Computed values

| Compound | Symmetry | Theory | Result |
|---|---|---|---|
| Ba3Fe2MoO9 | P-3m1 | r2SCAN+U shifted to the HSE06 gap | n(E ⊥ c) at 589 nm 2.42; refractive index along the c axis at 589 nm 2.39 |
| Ba7O21Ta4Ti2 | R-3m | r2SCAN shifted to the HSE06 gap | n(E ⊥ c) at 589 nm 2.19; refractive index along the c axis at 589 nm 2.09 |
| Cl8Fe2KV | P-1 | r2SCAN+U+rVV10 shifted to the HSE06 gap | refractive index for 589 nm light polarised at an angle of 39° to the a-axis 1.84; refractive index (589 nm, 36° from c) 1.87; refractive index at 589 nm in a direction 36° from the b axis 1.94 |
| In2AlCrO6 | R3 | r2SCAN+U shifted to the HSE06 gap | n(E ⊥ c) at 589 nm 2.07; refractive index along the c axis at 589 nm 2.01 |
| Br2F3Tl5 | C2/m | r2SCAN+rVV10 shifted to the HSE06 gap | refractive index for 589 nm light polarised at an angle of 22° to the a-axis 2.33; refractive index (589 nm, 31° from c) 2.35; b-axis refractive index at 589 nm 2.38 |
| C9H17B9FeO2 | P-1 | r2SCAN+rVV10 shifted to the HSE06 gap | refractive index for 589 nm light polarised at an angle of 49° to the a-axis 1.81; refractive index (589 nm, 37° from c) 1.84; refractive index at 589 nm in a direction 3° from the b axis 1.93 |
| Ba2GeS4 | P21/m | r2SCAN+rVV10 shifted to the HSE06 gap | refractive index at 589 nm nearly normal to the bc plane 2.27; b-axis refractive index at 589 nm 2.28; refractive index (589 nm, 10° from c) 2.32 |
| ordered ZnI0.5Cl1.5 | Pmm2 | r2SCAN+rVV10 shifted to the HSE06 gap | a-axis refractive index at 589 nm 1.89; b-axis refractive index at 589 nm 1.98; refractive index along the c axis at 589 nm 1.92 |